First-principles data

Formula	Space group	System	Functional	Remark	E_form [eV]
ordered In0.5Al0.5As0.5Sb0.5	P2221	neutral Al-site vacancy, 32-atom cell, μi = μi(pure element)	LDA	doubtful: it includes the strain energy of another functional's geometry	3.11